r²SCAN+rVV10//rev-vdW-DF2 gives the reaction MoCpCl* → MoCl* + (Cp)* on Mo(110) (remark: this method puts whole depositions too far uphill) a reaction energy with each species adsorbed separately of 0.31 eV.